Calculated properties

## Hf2Ta3Si4 in P21/c
r2SCAN results
enthalpy of formation: -0.80 eV/atom